ScHf₂N₃ (P6₃mc) by r2SCAN -> volume 12 Å³ per atom
CsAuSi₂Cl₆ (Pa-3) by r2SCAN -> volume 30 Å³ per atom
Y3Zn2Al2Si4P (R3m) by r2SCAN -> volume 20 Å³ per atom
Os₂IrSi₄ (I4₁/a) by r2SCAN -> volume 15 Å³ per atom
double perovskite Ba₂InSbO₆ by HSE06 -> volume 14 Å³ per atom
PtHf₁₁S₂₄ (P-31m) by HSE06+D3 -> volume 21 Å³ per atom
HfZrAl₆ (I4/mmm) by r2SCAN -> volume 17 Å³ per atom
CaNi₃O₇ (R-3) by r2SCAN+U -> volume 11 Å³ per atom